Computed values

| Crystal | Symmetry | Case | Method | Remark | Result |
|---|---|---|---|---|---|
| AlB2-type TiB2 | P6/mmm | Al substituting for Ti, 1 in 8 | HSE06 | - | density of states within about 0.4 eV of the Fermi level 0.101 states/eV per atom |
| Ca3 Cr1 N3 | Cmcm | neutral Cr vacancy (VCr), 28-atom supercell, referenced to the pure elements | GGA-PBEsol | - | formation energy 4.2 eV |
| Ba5 Ca1 | P4/mmm | neutral Ca self-interstitial (Ca_i), calculated in a cell of 24 atoms | rev-vdW-DF2 | - | density of states within about 0.4 eV of the Fermi level 1.413 states/eV per atom |
| As1 Co1 Pd5 | P4/mmm | neutral Pd vacancy (VPd) (12-fold site), 28-atom supercell, referenced to the pure elements | r²SCAN | - | formation energy 1.6 eV |
| O1 S1 Y1 | Cmce | neutral O self-interstitial (O_i), 36-atom supercell, referenced to the pure elements | GGA-PBEsol | doubtful: it relaxed to a cell whose proportions differ from the given one's by over 8% | formation energy -0.9 eV |
| Al1 Ga1 In2 Ni12 | I4/mmm | - | r²SCAN | - | net magnetic moment 0.2 μB/atom |
| Mo2 Ta1 W1 | P4/mmm | - | r2SCAN+SOC | - | density of states within about 0.2 eV of the Fermi level 0.444 states/eV per atom; mean Fermi velocity 6.860 10⁵ m/s |
| C3 O1 Zr4 | Cmmm | substitutional P impurity at the O site (PO), on 1 of 4 sublattice sites | r²SCAN | - | substitution energy 4.3 eV |
| Ba1 N6 | P21/m | - | PET-OMAD-S (machine-learned potential) | - | volume 16 Å³/atom |
| Cr2Ir | Fd-3m | Cu substituting for Cr, 1 in 16 | PET-OMat-S (machine-learned potential) | - | substitution energy 1.0 eV |
| H3 O2 Rb1 | Cmc21 | substitutional Na impurity at the Rb site (NaRb), on 1 of 6 sublattice sites | GW (G0W0@HSE06) | - | calculated widest gap near the Fermi level 7.350 eV; calculated gap between filled and empty levels 7.350 eV |
| Sb2 Te3 | P-3m1 | two-dimensional crystal, layer count 2 | r2SCAN+D3(BJ) | - | electron affinity 4.2 eV |
| Ag2 F8 Ga1 Ni1 | Cmmm | (010) slab, 7.4-Å-thick slab | HSE06 | doubtful | electron affinity 7.8 eV |
| In1 S2 Sb3 Te4 | Pm | - | PET-OMAD-S+D3(BJ) (machine-learned potential) | - | formation energy -0.2 eV/atom |
| KLi2AsBr6 | R-3 | - | PET-OMAD-S (machine-learned potential) | - | formation energy -1.3 eV/atom |
| Li1 Lu1 S1 Se1 | P1 | - | HISS | - | longitudinal speed of sound in a polycrystal 3.972 km/s; transverse speed of sound in a polycrystal 2.311 km/s; elastic Debye temperature 277.6 K |